{"formula": "hydroxyl-covered monoclinic HfO2(001) with a bridging OH density of 7.6 × 10¹⁴ cm⁻²", "case": "surface Hf atom (bonded to 6 O, and to N of the adsorbate; 0.9 Å below the adsorbate-free surface's top heavy atom) beside the adsorbed product of the step O-H* + O-Hf(NMe2)3* → (O)2Hf(NMe2)2* + HNMe2 (earlier: Hf(NMe2)4 binds at O-H and loses NMe2 as HNMe2), surface coverage 0.95 nm⁻²", "xc": "r2SCAN ΔSCF on r2SCAN+rVV10 geometries", "remark": "its lab check passed, but had no case like this; its calibration, in a metal, may not carry over; the product may have lower forms; less sure for a transition metal in a compound", "EB(Hf 4f7/2) (adsorbate-free surface E_vac = 0, calibrated to one experimental line) [eV]": 21.34}